Simulation summary

| Formula | Case | Method | Remark | Result |
|---|---|---|---|---|
| the reaction cyclo[CH2CHCHCHCHCH]* → C6H6* + H* on Cu(111) | - | harmonic transition-state theory on r2SCAN+rVV10//rev-vdW-DF2 | the same calculation in rev-vdW-DF2 missed its lab check on barriers | log₁₀ of the forward rate constant k_f (s⁻¹) at 200 °C 7.7; log₁₀ of the forward rate constant k_f (s⁻¹) at 300 °C 8.8; log₁₀ of the forward rate constant k_f (s⁻¹) at 400 °C 9.7; log₁₀(k_−1/s⁻¹), reverse step, per site with θ = 1 for each reacting adsorbate, T = 300 °C 3.0 |
| gaseous TaCl4(OCH2CF3) | name: tetrachloro(2,2,2-trifluoroethoxo)tantalum | binary-encounter-Bethe (BEB) theory on Hartree-Fock orbitals with an ωB97M-V threshold | not checked against measurements; Hartree-Fock's electronic state may differ from DFT's | electron-impact ionization rate constant (Maxwellian EEDF, T_e = 2 eV) 2e-16 m³/s; electron-impact ionization rate constant (Maxwellian EEDF, T_e = 3 eV) 2.3e-15 m³/s; electron-impact ionization rate constant (Maxwellian EEDF, T_e = 5 eV) 1.9e-14 m³/s; electron-impact ionization rate constant (Maxwellian EEDF, T_e = 10 eV) 1.2e-13 m³/s |
| (-111) facet of monoclinic ZrO₂ hydroxylated to 4.5 bridging OH sites per nm² | band of the bend of OH bonded to two Zr (the higher in wavenumber of 2 such; 2 modes per cell) at the reacting site after the step O-H* + HfCl4 → O-HfCl3* + HCl, cell area 1.3 nm² | r2SCAN+rVV10 | such values missed their lab check in r2SCAN+rVV10; the product may have lower forms | intensity-weighted band center in the harmonic approximation 828 cm^-1; harmonic wavenumber after deuteration (H → D) 611 cm^-1 |
| gas-phase reaction SiMe2 → SiMe + Me | - | ωB97M(2)//PBE0-D3(BJ) | - | bond dissociation enthalpy at 298 K 315.6 kJ mol⁻¹ |